r2SCAN + harmonic transition-state theory on rescaled RPBE geometries and vibrations predicts that S hopping between interstitial positions in nickel (Ni) in Fm-3m (FM order, H2S/H2 atmosphere with 1 bar of each gas, extrapolated from the dilute limit with compound formation suppressed) (remark: not checked against measurements; this functional tends to overestimate metals' moments) has a log10 of the permeability in atoms/(m s) (100 °C) of -30.0, a log10 of the permeability in atoms/(m s) (400 °C) of -7.4 and a log10 of the permeability in atoms/(m s) (800 °C) of 3.2.